First-principles data

- SrPb₄Te₅ (Immm, no. 71), anion: Te: r2SCAN+rVV10 hydrolysis reaction energy ΔE for H₂Te generation 0.25 eV per H₂O